Compound	Symmetry	Theory	Result
KIrTe2	R-3m	evGW@r²SCAN	calculated bandgap energy 1.59 eV
titanium dinitride (TiN2)	Pnnm	r2SCAN	average volume per atom 9.6 Å³ per atom